Computed values

With r²SCAN, we obtain for a Mn_{In} center in bixbyite indium oxide [Ia-3, cubic] (site In (C2), q = +2, 2 unpaired spins) (remark: sensitive to a small gap between the defect's levels) a Mn–O bond-stretching force constant (4 nearest O neighbours) of 5.5 eV/Å² and a Mn–O stretching force constant for the 5th to 6th nearest O atoms of 0.9 eV/Å².